Q: What does LAK give for a neutral O-site vacancy (next to 2 Si) in SnGeSi2O8 [Immm] (pure-element reservoirs, 36-atom supercell) (remark: doubtful: it includes the strain energy of another functional's geometry)?
A: The formation energy is 4.38 eV.

Q: What does rVV10 give for a two-dimensional structure of MoSeTe [P3m1] (layer count 1) (remark: doubtful)?
A: The ionization potential is 5.62 eV.

Q: What does PBEsol give for alpha-B6O?
A: The theoretical band gap is 1.82 eV.

Task: estimate the r2SCAN result for InAl3AsSb3 [R3m].
Answer: unit cell dimension a 4.348 Å and length of lattice vector c 42.73 Å